Calculated properties

[r²SCAN with half a core hole] amorphous InGaZnO4, O atom (neighbours Ga at 1.89 Å (which has 6 O), In at 2.11 Å (5 O), In at 2.26 Å (4 O); 2.88 Å from the defect) at an O vacancy (charge 0; the missing O was bonded to 2 In and 1 Ga; nearest metals Ga at 1.7 Å, In at 1.9 Å, In at 2.7 Å, In at 3.5 Å and In at 3.6 Å) (remark: such values missed their lab check; a learned potential made the glass): shift of the onset of the O K-edge absorption (relative to the same atom without the defect) = -0.63 eV, shift of the centroid of the O K-edge absorption (relative to the same atom without the defect) = -0.04 eV